Computed values

Q: What does r²SCAN give for Ir<sub>8</sub>Al(001) (#139) (slab thickness = 3.8 Å)?
A: The ⟨d<sub>NN</sub>⟩ is 2.568 Å, the separation of the film's two opposite outermost atomic planes is 1.954 Å and the minimum distance between any two atoms is 2.539 Å.

Q: What does PBEsol give for Pu<sub>2</sub>Pd<sub>2</sub>In(100) (#127) (slab thickness = 3.7 Å) (remark: not the ground state)?
A: The ⟨d<sub>NN</sub>⟩ is 2.702 Å, the separation of the film's two opposite outermost atomic planes is 2.653 Å and the minimum distance between any two atoms is 2.630 Å.